Simulation summary

compound & space group & measured & theory & result \\
\hline
Be2Si2C3 & P42/nmc, no. 137 & - & HSE06 & calculated minimum direct band gap 1.75 eV \\
KNaLi4Sb2 & R-3m & - & HSE06 & calculated minimum direct band gap 1.59 eV; calculated band gap including spin-orbit coupling 1.38 eV \\
VZn4Li3S8 & P-4, no. 81 & - & HSE06 & calculated minimum direct band gap 1.60 eV \\
austinite (CaZnAsO5H) & - & - & HSE06 & calculated minimum direct band gap 4.87 eV \\
Rb11La8Ta12O48H & P1, no. 1 & - & HSE06 & calculated minimum direct band gap 5.96 eV; calculated band gap including spin-orbit coupling 5.92 eV; mass density 5.52 g/cc; decomposition energy ΔEd (compound minus competing phases) 54 meV per atom \\
Li2KRbO2 & Pcca, no. 54 & - & HSE06 & calculated minimum direct band gap 4.16 eV \\
cubic spinel Zn2GeO4 & Fd-3m & Zn2GeO4 (willemite, R-3): band gap 4.6 eV & HSE06 & calculated minimum direct band gap 3.47 eV \\
GaSiTe & R-3m, no. 166 & - & HSE06 & calculated minimum direct band gap 1.63 eV; calculated band gap including spin-orbit coupling 1.08 eV \\
K2Ba5Mg4Mn8As12 & I4/mmm & - & HSE06 & calculated minimum direct band gap 1.10 eV \\
MgGdLiN2 & P2/m, no. 10 & - & HSE06 & calculated minimum direct band gap 2.37 eV; calculated band gap including spin-orbit coupling 2.16 eV \\
LT-PtTiGe & - & - & HSE06 & calculated minimum direct band gap 2.55 eV; calculated band gap including spin-orbit coupling 1.52 eV \\
YSiTe3 & R-3 & - & HSE06 & calculated minimum direct band gap 1.87 eV; calculated band gap including spin-orbit coupling 1.35 eV \\